Simulation summary

When an O atom (neighbours Ga at 1.85 Å (which has 4 O), Ga at 1.87 Å (4 O), Ga at 1.95 Å (5 O); 3.12 Å from the defect) at an O vacancy (charge 0; the missing O was bonded to 3 Ga; nearest metals Ga at 1.6 Å, Ga at 1.7 Å, Ga at 1.8 Å, Ga at 3.2 Å and Ga at 3.4 Å) in amorphous Ga2O3 (1 eV broadening, energy scale calibrated to ZnO's measured peak) is calculated with LAK with a full core hole on r²SCAN geometries (remark: not checked against measurements; a learned potential made the glass), the absolute height of the 1st of 3 peaks in the oxygen K-edge absorption spectrum is 0.98 Mb, the X-ray absorption cross-section σ at the 2nd of 3 O K-edge peaks is 0.96 Mb and the O K-edge XANES peak cross-section (peak 3 of 3) is 0.43 Mb.

We ran rev-vdW-DF2 on a bilayer of α-In2Se3-type Al2Te3 (fourfold side down) sliding from AbBcA BcCaB to AbBcA CaAbC stacking (sites lettered from the bottom, anions in capitals) (remark: not checked against measurements; rough, as the gap is nearly or fully closed) and found that its change in the potential step ΔV = V(vacuum above) − V(vacuum below) is 24.3 mV and its half the magnitude of the change in 2D out-of-plane polarization on switching is 0.107 pC/m.